Relaxed structures from a DFT study of Pb on Ge's site at the perfect screw dislocation in Ge (Fd-3m)

They can include metastable forms and reference structures, such as a clean host or a free molecule. Learned potentials proposed many of the starting structures, and made any amorphous part.

The defect in the dipole's cell (Ge575Pb, charge +2), relaxed in r2SCAN:
576
Lattice="21.2816 -19.7002 2.0054 20.7081 19.7002 -2.014 0 0 16.0607" pbc="T T T"
Ge 30.172 10.255 -1
Ge 27.835 9.486 -0.775
Ge 13.865 6.898 -0.663
Ge 13.872 9.356 -0.731
Ge 25.523 6.197 -0.564
Ge 16.187 10.201 -0.589
Ge 23.173 10.286 -0.573
Ge 16.187 12.664 -0.555
Ge 25.486 13.594 -0.612
Ge 18.552 6.137 -0.494
Ge 20.866 6.98 -0.483
Ge 20.856 9.443 -0.53
Ge 23.167 12.75 -0.52
Ge 18.501 13.506 -0.479
Ge 18.583 3.677 -0.344
Ge 18.479 15.967 -0.338
Ge 20.783 16.823 -0.317
Ge 20.722 19.28 -0.054
Ge 14.185 -0.474 0.048
Ge 16.443 0.376 -0.033
Ge 40.814 0.404 0.001
Ge 5.838 0.473 0.084
Ge 25.757 -3.659 0.413
Ge 14.112 -2.939 0.379
Ge 29.95 0.653 0.425
Ge 5.714 2.921 0.376
Ge 36.097 3.653 0.412
Ge 28.076 -2.811 0.557
Ge 33.792 2.801 0.55
Ge 8.046 3.671 0.631
Ge 11.832 -3.874 0.671
Ge 8.045 6.149 0.734
Ge 11.825 -6.294 0.753
Ge 30.463 -6.981 0.871
Ge 31.35 6.978 0.888
Ge 10.361 9.412 1.009
Ge 31.358 9.439 0.958
Ge 9.47 -6.984 1.086
Ge 10.36 6.946 1.091
Ge 32.787 -6.201 1.235
Ge 28.988 6.314 1.233
Ge 12.701 10.174 1.238
Ge 32.789 -3.729 1.341
Ge 28.975 3.901 1.33
Ge 26.674 10.296 1.283
Ge 26.672 12.764 1.344
Ge 7.064 -2.773 1.437
Ge 12.749 2.797 1.402
Ge 15.05 6.101 1.391
Ge 17.362 9.399 1.434
Ge 24.348 9.475 1.418
Ge 15.016 13.477 1.442
Ge 15.068 3.638 1.548
Ge 22.04 6.17 1.532
Ge 17.368 6.937 1.487
Ge 24.355 7.013 1.454
Ge 19.678 10.24 1.477
Ge 19.67 12.701 1.523
Ge 21.982 13.546 1.511
Ge 4.75 -3.636 1.56
Ge 35.113 -2.939 1.583
Ge 26.705 2.925 1.597
Ge 10.752 -0.567 1.677
Ge 19.758 2.857 1.698
Ge 22.064 3.706 1.676
Ge 21.953 16.005 1.66
Ge 35.031 -0.488 1.906
Ge 26.597 0.457 1.934
Ge 17.536 -0.453 2.035
Ge 24.349 -0.397 2.009
Ge 2.293 0.441 1.986
Ge 12.968 0.369 1.965
Ge 19.837 0.4 1.982
Ge 37.335 0.375 2.002
Ge 6.975 -0.338 2.114
Ge 20.043 -16.839 2.281
Ge 22.346 -15.983 2.3
Ge 22.237 -3.697 2.307
Ge 17.594 -2.913 2.283
Ge 22.323 -13.523 2.442
Ge 19.958 -6.995 2.448
Ge 15.285 -3.753 2.388
Ge 24.542 -2.845 2.352
Ge 37.267 2.826 2.367
Ge 4.544 3.742 2.389
Ge 17.668 -12.752 2.486
Ge 24.637 -12.684 2.515
Ge 17.655 -10.292 2.54
Ge 19.971 -9.456 2.494
Ge 15.3 -6.212 2.532
Ge 22.271 -6.156 2.457
Ge 15.352 -13.585 2.582
Ge 24.636 -10.221 2.55
Ge 26.958 -6.92 2.621
Ge 10.623 -2.892 2.617
Ge 12.986 -9.494 2.744
Ge 26.953 -9.379 2.689
Ge 12.987 -7.043 2.747
Ge 29.31 -3.65 2.69
Ge 32.557 3.659 2.679
Ge 29.296 -6.126 2.813
Ge 9.199 3.007 2.764
Ge 32.546 6.125 2.817
Ge 9.102 0.599 3.048
Ge 30.061 0.637 3.007
Ge 30.173 10.272 3.023
Ge 33.991 -7.076 3.236
Ge 8.297 -6.127 3.164
Ge 30.198 3.047 3.247
Ge 11.549 6.109 3.168
Ge 8.312 -3.653 3.284
Ge 31.621 -2.892 3.347
Ge 11.551 3.639 3.315
Ge 27.834 7.046 3.299
Ge 13.87 9.381 3.293
Ge 27.837 9.501 3.278
Ge 13.874 6.918 3.361
Ge 16.19 10.207 3.427
Ge 23.17 10.278 3.441
Ge 25.482 13.581 3.392
Ge 18.544 6.129 3.518
Ge 25.518 6.208 3.463
Ge 20.86 6.973 3.528
Ge 20.853 9.436 3.483
Ge 16.186 12.668 3.46
Ge 23.164 12.74 3.492
Ge 18.499 13.511 3.538
Ge 36.285 -3.762 3.588
Ge 3.546 -2.834 3.626
Ge 16.261 2.815 3.614
Ge 25.534 3.747 3.596
Ge 38.592 -2.914 3.692
Ge 23.23 2.897 3.708
Ge 18.572 3.666 3.667
Ge 18.477 15.973 3.681
Ge 20.78 16.826 3.702
Ge 38.558 -0.455 3.949
Ge 27.941 -0.338 3.884
Ge 3.383 -0.39 3.984
Ge 20.988 -0.42 4.026
Ge 16.305 0.367 3.99
Ge 23.263 0.441 4
Ge 33.973 0.377 4.016
Ge 40.851 0.403 3.996
Ge 20.711 19.281 3.991
Ge 13.985 -0.489 4.099
Ge 5.639 0.461 4.063
Ge 23.523 -16.805 4.281
Ge 18.869 -16.026 4.325
Ge 18.763 -3.729 4.308
Ge 21.068 -2.877 4.284
Ge 31.756 -0.565 4.296
Ge 18.79 -6.189 4.449
Ge 25.745 -3.639 4.424
Ge 14.11 -2.938 4.393
Ge 5.712 2.924 4.392
Ge 36.074 3.646 4.437
Ge 18.839 -13.563 4.473
Ge 25.809 -13.5 4.526
Ge 21.154 -12.719 4.46
Ge 21.145 -10.255 4.504
Ge 23.463 -9.415 4.544
Ge 16.476 -7.025 4.527
Ge 23.456 -6.951 4.489
Ge 28.061 -2.777 4.541
Ge 14.17 -12.78 4.636
Ge 16.482 -9.486 4.563
Ge 25.776 -6.108 4.585
Ge 11.776 -3.686 4.648
Ge 33.755 2.804 4.585
Ge 28.129 -12.685 4.697
Ge 14.166 -10.324 4.703
Ge 28.131 -10.228 4.711
Ge 7.99 3.86 4.685
Ge 11.78 -6.165 4.754
Ge 8.001 6.279 4.764
Ge 30.47 -6.988 4.887
Ge 31.355 6.961 4.893
Ge 30.46 -9.449 4.964
Ge 10.366 9.424 5.022
Ge 31.354 9.427 4.968
Ge 9.464 -6.962 5.113
Ge 10.356 6.964 5.098
Ge 32.825 -6.301 5.219
Ge 32.834 -3.878 5.292
Ge 29.032 6.179 5.253
Ge 12.697 10.197 5.272
Ge 26.653 10.327 5.304
Ge 7.074 -2.814 5.418
Ge 29.034 3.707 5.362
Ge 15.051 6.081 5.405
Ge 17.363 9.396 5.449
Ge 24.341 9.477 5.437
Ge 26.653 12.781 5.368
Ge 12.76 2.757 5.45
Ge 22.03 6.174 5.548
Ge 17.367 6.931 5.504
Ge 24.343 7.015 5.474
Ge 19.681 10.238 5.491
Ge 19.675 12.702 5.535
Ge 15.018 13.478 5.462
Ge 21.99 13.549 5.524
Ge 4.755 -3.658 5.561
Ge 35.113 -2.941 5.597
Ge 26.707 2.928 5.607
Ge 15.077 3.614 5.569
Ge 9.069 0.552 5.689
Ge 19.749 2.859 5.711
Ge 22.054 3.713 5.691
Ge 21.963 16.011 5.672
Ge 35.185 -0.476 5.931
Ge 26.803 0.475 5.901
Ge 17.528 -0.457 6.005
Ge 6.855 -0.386 5.978
Ge 24.492 -0.386 6.005
Ge 19.807 0.402 5.977
Ge 37.446 0.374 6.007
Ge 12.848 0.323 6.13
Ge 2.297 0.438 6.055
Ge 20.053 -16.842 6.294
Ge 22.356 -15.992 6.312
Ge 22.247 -3.686 6.326
Ge 17.584 -2.913 6.291
Ge 15.279 -3.758 6.407
Ge 24.557 -2.835 6.376
Ge 37.282 2.819 6.371
Ge 4.543 3.742 6.402
Ge 22.331 -13.53 6.456
Ge 17.661 -12.755 6.504
Ge 24.644 -12.69 6.531
Ge 19.971 -9.453 6.512
Ge 19.962 -6.991 6.467
Ge 15.299 -6.217 6.539
Ge 22.278 -6.149 6.474
Ge 15.343 -13.592 6.608
Ge 17.654 -10.292 6.557
Ge 24.636 -10.23 6.565
Ge 26.953 -6.95 6.629
Ge 9.199 2.875 6.631
Ge 12.979 -9.493 6.729
Ge 26.961 -9.416 6.697
Ge 12.976 -7.032 6.712
Ge 29.272 -3.666 6.671
Ge 32.511 3.642 6.717
Ge 29.277 -6.137 6.82
Ge 10.624 -3.02 6.78
Ge 32.524 6.117 6.837
Ge 31.723 -0.619 6.939
Ge 30.171 10.258 7.033
Ge 10.719 -0.611 7.065
Ge 8.276 -6.122 7.191
Ge 31.625 -3.032 7.215
Ge 11.528 6.105 7.174
Ge 33.983 -7.048 7.284
Ge 8.273 -3.653 7.333
Ge 11.509 3.632 7.297
Ge 27.83 7.044 7.26
Ge 13.875 9.349 7.295
Ge 27.833 9.494 7.261
Ge 30.193 2.897 7.373
Ge 13.867 6.893 7.365
Ge 16.188 10.201 7.441
Ge 25.485 13.597 7.422
Ge 18.551 6.138 7.538
Ge 25.519 6.201 7.469
Ge 20.864 6.982 7.55
Ge 20.856 9.444 7.502
Ge 23.172 10.287 7.46
Ge 16.188 12.664 7.475
Ge 23.166 12.751 7.513
Ge 36.286 -3.763 7.598
Ge 3.567 -2.838 7.633
Ge 16.278 2.823 7.642
Ge 25.534 3.741 7.612
Ge 18.502 13.505 7.551
Ge 38.589 -2.914 7.713
Ge 23.227 2.895 7.714
Ge 18.582 3.678 7.689
Ge 18.479 15.965 7.693
Ge 20.783 16.822 7.713
Ge 33.852 0.321 7.884
Ge 38.548 -0.458 7.998
Ge 3.527 -0.39 8.007
Ge 20.975 -0.419 8.014
Ge 27.834 -0.39 8.015
Ge 16.441 0.376 8.002
Ge 23.274 0.435 7.964
Ge 40.824 0.404 8.027
Ge 20.727 19.279 7.974
Ge 14.184 -0.474 8.082
Ge 5.842 0.473 8.114
Ge 23.519 -16.803 8.308
Ge 18.875 -16.022 8.335
Ge 18.756 -3.724 8.32
Ge 21.062 -2.876 8.296
Ge 30.044 0.565 8.263
Ge 25.75 -3.662 8.44
Ge 14.112 -2.938 8.41
Ge 5.715 2.921 8.406
Ge 36.073 3.621 8.437
Ge 18.843 -13.562 8.485
Ge 25.812 -13.499 8.55
Ge 21.156 -12.72 8.47
Ge 21.146 -10.259 8.517
Ge 16.465 -7.027 8.543
Ge 23.455 -6.959 8.504
Ge 18.781 -6.187 8.463
Ge 16.473 -9.49 8.579
Ge 23.463 -9.42 8.557
Ge 25.774 -6.126 8.596
Ge 28.067 -2.819 8.578
Ge 33.758 2.756 8.563
Ge 14.15 -12.774 8.654
Ge 14.146 -10.305 8.715
Ge 11.832 -3.873 8.702
Ge 8.046 3.671 8.66
Ge 28.124 -12.666 8.764
Ge 28.128 -10.213 8.756
Ge 11.824 -6.293 8.784
Ge 8.045 6.149 8.763
Ge 30.466 -6.979 8.895
Ge 31.352 6.973 8.916
Ge 30.465 -9.445 8.979
Ge 10.361 9.413 9.037
Ge 31.357 9.436 8.987
Ge 9.469 -6.981 9.118
Ge 10.36 6.947 9.12
Ge 32.789 -6.197 9.24
Ge 28.996 6.286 9.249
Ge 32.795 -3.726 9.326
Ge 28.991 3.866 9.333
Ge 12.701 10.173 9.257
Ge 26.673 10.298 9.319
Ge 12.748 2.798 9.433
Ge 15.049 6.102 9.423
Ge 26.671 12.766 9.378
Ge 7.064 -2.772 9.469
Ge 17.367 6.938 9.519
Ge 24.354 7.014 9.487
Ge 17.361 9.4 9.466
Ge 24.348 9.476 9.451
Ge 19.676 10.241 9.508
Ge 15.013 13.479 9.471
Ge 21.98 13.546 9.543
Ge 4.749 -3.635 9.593
Ge 35.116 -2.944 9.609
Ge 26.712 2.922 9.618
Ge 15.067 3.64 9.58
Ge 22.04 6.171 9.564
Ge 19.668 12.702 9.555
Ge 10.751 -0.567 9.709
Ge 19.759 2.858 9.73
Ge 22.064 3.707 9.709
Ge 21.951 16.006 9.692
Ge 35.021 -0.491 9.896
Ge 26.637 0.454 9.946
Ge 24.377 -0.396 10.027
Ge 2.297 0.44 10.014
Ge 12.966 0.37 9.997
Ge 19.836 0.401 10.018
Ge 37.33 0.372 10.005
Ge 17.536 -0.453 10.069
Ge 6.974 -0.338 10.146
Ge 20.044 -16.84 10.312
Ge 22.347 -15.984 10.33
Ge 22.239 -3.697 10.337
Ge 17.593 -2.913 10.315
Ge 15.285 -3.753 10.419
Ge 24.546 -2.845 10.382
Ge 37.26 2.82 10.393
Ge 4.544 3.741 10.419
Ge 22.323 -13.524 10.472
Ge 17.656 -12.767 10.516
Ge 24.637 -12.685 10.545
Ge 19.966 -9.462 10.524
Ge 19.956 -6.999 10.477
Ge 22.27 -6.158 10.486
Ge 15.336 -13.608 10.61
Ge 17.649 -10.302 10.569
Ge 24.635 -10.223 10.58
Ge 15.3 -6.213 10.563
Ge 10.622 -2.891 10.649
Ge 26.952 -9.384 10.718
Ge 26.957 -6.926 10.65
Ge 29.308 -3.665 10.707
Ge 32.552 3.642 10.698
Ge 12.985 -9.497 10.774
Ge 12.986 -7.045 10.778
Ge 29.294 -6.136 10.84
Ge 9.199 3.008 10.794
Ge 32.545 6.112 10.843
Ge 30.088 0.605 10.869
Ge 9.101 0.6 11.081
Ge 30.175 10.267 11.053
Ge 33.991 -7.079 11.246
Ge 8.297 -6.127 11.196
Ge 30.203 3.002 11.249
Ge 11.547 6.112 11.199
Ge 8.312 -3.652 11.316
Ge 31.633 -2.942 11.334
Ge 11.55 3.641 11.346
Ge 27.844 7.024 11.321
Ge 13.865 9.39 11.322
Ge 27.842 9.485 11.304
Ge 13.871 6.925 11.391
Ge 25.48 13.583 11.423
Ge 18.544 6.13 11.55
Ge 25.523 6.204 11.49
Ge 20.852 9.437 11.514
Ge 16.188 10.209 11.457
Ge 23.169 10.278 11.472
Ge 16.181 12.67 11.491
Ge 23.163 12.741 11.524
Ge 36.279 -3.759 11.621
Ge 16.26 2.816 11.645
Ge 25.543 3.743 11.621
Ge 20.859 6.974 11.56
Ge 18.494 13.514 11.569
Ge 38.589 -2.916 11.72
Ge 3.544 -2.833 11.658
Ge 23.238 2.895 11.736
Ge 18.572 3.667 11.699
Ge 18.472 15.976 11.712
Ge 20.776 16.826 11.733
Ge 27.991 -0.348 11.887
Ge 38.554 -0.456 11.963
Ge 3.38 -0.389 12.016
Ge 16.303 0.368 12.023
Ge 23.288 0.438 12.024
Ge 34 0.375 12.018
Ge 40.848 0.401 12.016
Ge 20.7 19.282 12.02
Ge 31.785 -0.592 12.096
Ge 13.984 -0.489 12.13
Ge 21.005 -0.42 12.053
Ge 5.637 0.461 12.095
Ge 23.523 -16.806 12.311
Ge 18.766 -3.73 12.338
Ge 21.072 -2.878 12.315
Ge 18.863 -16.029 12.354
Ge 14.109 -2.938 12.424
Ge 5.712 2.924 12.423
Ge 18.835 -13.566 12.502
Ge 21.15 -12.722 12.489
Ge 21.143 -10.258 12.533
Ge 23.455 -6.953 12.518
Ge 18.791 -6.191 12.479
Ge 25.753 -3.642 12.453
Ge 36.068 3.64 12.468
Ge 25.809 -13.502 12.555
Ge 16.48 -9.49 12.593
Ge 23.461 -9.419 12.573
Ge 16.476 -7.028 12.557
Ge 25.775 -6.114 12.613
Ge 28.075 -2.789 12.568
Ge 33.747 2.796 12.613
Ge 14.166 -12.788 12.666
Ge 28.129 -12.688 12.727
Ge 14.164 -10.331 12.732
Ge 28.129 -10.232 12.741
Ge 11.776 -3.687 12.678
Ge 7.99 3.86 12.716
Ge 11.78 -6.167 12.785
Ge 8 6.28 12.795
Ge 30.468 -6.992 12.917
Ge 31.359 6.951 12.922
Ge 30.459 -9.453 12.993
Ge 31.355 9.419 12.997
Ge 9.464 -6.965 13.144
Ge 10.354 6.965 13.13
Ge 10.364 9.426 13.054
Ge 32.831 -6.322 13.232
Ge 32.84 -3.907 13.305
Ge 29.042 6.153 13.276
Ge 12.694 10.204 13.305
Ge 26.656 10.319 13.328
Ge 7.073 -2.813 13.45
Ge 29.044 3.673 13.387
Ge 15.048 6.086 13.436
Ge 26.655 12.776 13.395
Ge 12.76 2.758 13.48
Ge 17.366 6.932 13.534
Ge 24.347 7.011 13.502
Ge 17.361 9.397 13.479
Ge 24.343 9.474 13.465
Ge 19.679 10.24 13.522
Ge 15.014 13.48 13.495
Ge 4.754 -3.657 13.593
Ge 35.106 -2.935 13.632
Ge 26.712 2.922 13.634
Ge 15.075 3.618 13.599
Ge 22.033 6.172 13.577
Ge 19.673 12.703 13.565
Ge 21.988 13.55 13.555
Ge 9.068 0.552 13.721
Ge 19.752 2.858 13.74
Ge 22.058 3.711 13.718
Ge 21.962 16.013 13.702
Ge 26.843 0.472 13.918
Ge 17.533 -0.457 14.032
Ge 35.195 -0.463 13.966
Ge 6.854 -0.386 14.01
Ge 24.521 -0.389 14.031
Ge 19.815 0.4 14.002
Ge 37.456 0.375 14.025
Ge 2.289 0.438 14.086
Ge 12.847 0.324 14.16
Ge 20.049 -16.845 14.322
Ge 22.352 -15.996 14.341
Ge 17.586 -2.913 14.32
Ge 15.28 -3.759 14.436
Ge 22.253 -3.686 14.355
Ge 24.567 -2.838 14.406
Ge 37.283 2.821 14.402
Ge 4.541 3.741 14.433
Ge 22.327 -13.535 14.485
Ge 17.658 -12.757 14.535
Ge 19.97 -9.454 14.542
Ge 19.963 -6.992 14.497
Ge 22.28 -6.149 14.504
Ge 15.34 -13.597 14.639
Ge 24.639 -12.698 14.56
Ge 17.652 -10.294 14.587
Ge 24.628 -10.24 14.595
Ge 15.299 -6.219 14.568
Ge 26.95 -9.435 14.727
Ge 12.977 -7.035 14.742
Ge 26.935 -6.975 14.659
Ge 29.247 -3.715 14.711
Ge 9.198 2.876 14.662
Ge 12.979 -9.496 14.758
Ge 10.624 -3.02 14.81
Ge 32.506 3.632 14.764
Ge 29.253 -6.174 14.852
Pb 31.653 -0.594 14.901
Ge 32.523 6.111 14.872
Ge 10.719 -0.611 15.095
Ge 8.276 -6.124 15.22
Ge 11.527 6.106 15.205
Ge 33.977 -7.038 15.32
Ge 31.61 -3.206 15.258
Ge 11.509 3.633 15.328
Ge 27.835 7.034 15.284
Ge 8.272 -3.655 15.363
Ge 30.174 2.924 15.449
Ge 36.281 -3.761 15.63
Ge 25.538 3.736 15.642
Ge 38.584 -2.911 15.746
Ge 3.565 -2.837 15.663
Ge 16.279 2.823 15.67
Ge 23.229 2.893 15.743
Ge 38.534 -0.455 16.033
Ge 3.521 -0.389 16.038
Ge 20.981 -0.42 16.039
Ge 23.283 0.433 15.987
Ge 33.952 0.387 15.967
Ge 27.809 -0.378 16.079
Ge 23.516 -16.804 16.338
Ge 18.758 -3.724 16.349
Ge 21.065 -2.877 16.324
Ge 18.875 -16.02 16.363
Ge 18.845 -13.56 16.514
Ge 21.157 -12.719 16.5
Ge 21.147 -10.258 16.547
Ge 23.455 -6.957 16.536
Ge 18.783 -6.187 16.493
Ge 25.81 -13.501 16.58
Ge 16.474 -9.489 16.61
Ge 23.463 -9.42 16.587
Ge 16.466 -7.027 16.573
Ge 25.774 -6.125 16.626
Ge 14.15 -12.776 16.687
Ge 14.146 -10.305 16.746
Ge 28.122 -12.668 16.795
Ge 28.126 -10.215 16.788
Ge 30.463 -9.446 17.014
